First-principles data

Q: What does PBEsol give for AlCuRh in F$\bar{4}$3m (at the lattice parameters of AgCuAl)?
A: The electronic DOS in a window of about ±0.2 eV centered on the Fermi energy is 0.528 states/eV per atom, the Fermi-surface average of v$_{F}$ is 5.152 10⁵ m/s, the direction-averaged Drude plasma frequency is 4.976 eV and the orientationally averaged ρλ figure of merit is 11.85 10⁻¹⁶ Ω m².

Task: estimate the r2SCAN result for IrCu$_{2}$Nb in P4/mmm.
Answer: electronic DOS in a window of about ±0.2 eV centered on the Fermi energy 0.897 states/eV per atom, Fermi-surface average of v$_{F}$ 3.680 10⁵ m/s, Hill-averaged shear modulus G$_{H}$ 48.03 GPa, VRH Young's modulus 133.8 GPa, elastic stiffness coefficient c$_{11}$ 283.4 GPa and elastic stiffness coefficient c$_{12}$ 232.1 GPa

Task: estimate the r2SCAN result for Lu in P63/mmc (+1% uniaxial strain along [0001]).
Answer: electronic DOS in a window of about ±0.2 eV centered on the Fermi energy 1.686 states/eV per atom, Fermi-surface average of v$_{F}$ 2.992 10⁵ m/s, direction-averaged Drude plasma frequency 4.052 eV, free-carrier plasma energy in the ab plane 3.331 eV, intraband plasma energy for polarisation parallel to the c axis 5.202 eV and orientationally averaged ρλ figure of merit 10.06 10⁻¹⁶ Ω m²

Q: What does r2SCAN give for TaHfCN in P3m1?
A: The electronic DOS in a window of about ±0.2 eV centered on the Fermi energy is 0.178 states/eV per atom and the Fermi-surface average of v$_{F}$ is 4.955 10⁵ m/s.

Task: estimate the rSCAN result for Nb2CAs MAX phase in P63/mmc.
Answer: electronic DOS in a window of about ±0.2 eV centered on the Fermi energy 0.340 states/eV per atom

Task: estimate the r2SCAN result for rock-salt CdSe (remark: doubtful).
Answer: electronic DOS in a window of about ±0.2 eV centered on the Fermi energy 0.063 states/eV per atom

Task: estimate the LAK result for WAlCO in P3m1.
Answer: electronic DOS in a window of about ±0.2 eV centered on the Fermi energy 0.430 states/eV per atom and Fermi-surface average of v$_{F}$ 2.983 10⁵ m/s

Q: What does MS2 give for face-centered cubic Re?
A: The electronic DOS in a window of about ±0.2 eV centered on the Fermi energy is 0.813 states/eV per atom and the Fermi-surface average of v$_{F}$ is 7.564 10⁵ m/s.